1. MoSF<sub>3</sub> → MoSF<sub>2</sub> + F (gas phase): ωB97M-V//ωB97X-D3(BJ) (remark: not checked against measurements) bond dissociation energy at 0 K 4.57 eV